Computed values

When the etch step (*O)SiF3 + HF(g) + HF(g) → *OH + HF(g) + SiF4(g) (HF breaking the last Si-O back bond, with a second HF as the proton's relay; once the site has reacted with 2 HF) on amorphous SiO₂ surface with 1.4 free OH/nm² (at the Si that starts bonded to F at 1.56, F at 1.57, F at 1.58 and O at 1.59 Å, whose 1.59 Å bond breaks, 1.45 nm² cell) is calculated with r2SCAN+rVV10 (remark: one patch of a glass that a learned potential made; one site of one small amorphous model; the surface is metastable, as it has a lower form; charges from the smooth valence density), the net Bader charge on the O atom involved in the reaction at the transition state is -1.56 e and the net Bader charge on the Si atom involved in the reaction at the transition state is 3.29 e.